Computed values

## CoNa5SeO2 [No. 123]
DD-r²SCANH results
magnetization M: 0.22 μB/atom